| compound | symmetry | case | theory | remark | result | experiment |
|---|---|---|---|---|---|---|
| CuPdSbS₃ | P2₁2₁2₁, #19 | F substituting for S (F(S)), site at 0.22 0.13 0.91, multiplicity 4, Wyckoff letter a | r2SCAN with HSE06 band edges | further charges may be stable | transition level above valence band (+1/-1) 0.89 eV; transition level below conduction band (+1/-1) 0.46 eV | - |
| Sc₂TeO₆ | P4₂/mnm, #136 | antisite Te on the Sc sublattice (Te(Sc)) | r2SCAN with HSE06 band edges | further charges may be stable | transition level above valence band (+3/+1) 1.77 eV; transition level below conduction band (+3/+1) 2.58 eV | - |
| Li₅TaO₅ | C2/m, #12 | H interstitial defect (Hᵢ) | r2SCAN with HSE06 band edges | - | transition level above valence band (+1/-1) 3.18 eV; transition level below conduction band (+1/-1) 2.18 eV | - |
| alpha-Ga2O3 | R-3c | Zn on Ga's site | r2SCAN with HSE06 band edges | - | transition level above valence band (0/-1) 1.44 eV; transition level below conduction band (0/-1) 3.18 eV | Ga2O3 (β, C2/m): defect level above the valence band 0.79 eV (film, for Zn, deep acceptor, Zn on Ga site, Mg-Zn co-doped, optical absorption) |
| Sr₂ZnBiP | P2₁/m, #11 | Li substituting for Zn (Li(Zn)) | r2SCAN+rVV10 with HSE06 band edges | - | transition level above valence band (0/-1) 0.01 eV; transition level below conduction band (0/-1) 0.83 eV | - |
| Na₃AsS₃ | P2₁3, #198 | antisite As on the S sublattice (As(S)) | r2SCAN with HSE06 band edges | - | transition level above valence band (0/-1) 1.59 eV; transition level below conduction band (0/-1) 1.84 eV | - |
| diamond cubic Si | Fd-3m | Au on Si's site next to P on Si's site | HSE06 | - | transition level above valence band (+1/0) 0.28 eV; transition level below conduction band (+1/0) 0.86 eV; transition level above valence band (0/-1) 0.82 eV; transition level below conduction band (0/-1) 0.33 eV | - |
| zinc-blende ZnSe | - | N–Li defect pair (N(Se)–Li(Zn)) | r²SCAN | - | transition level above valence band (-1/-2) 0.64 eV | - |